AlBi2CuS5 [Cmc2_1, no. 36] by r2SCAN → formation energy relative to the convex hull 100 meV/atom, cohesive energy 3.55 eV atom⁻¹, ρ_calc 5.59 g/cm³, energy of formation including the spin-orbit interaction -0.508 eV atom⁻¹